Computed values

[PBEsol] KCrS2O8 in P-3: volume = 13 Å³/atom